Within r2SCAN-D4//ωB97X-D3(BJ), the gas-phase ion-pair formation e⁻ + InMe2(nBu) → InMe(nBu)⁺ + CH3⁻ + e⁻ (remark: not checked against measurements) is found to have a thermodynamic energy threshold E_thr at 0 K of 8.12 eV.